Calculated properties

Within HSE06, the (010) surface of TaNb2Mo3 in Amm2 (8.0 Å film) is found to have a work function Φ of 3.6 eV.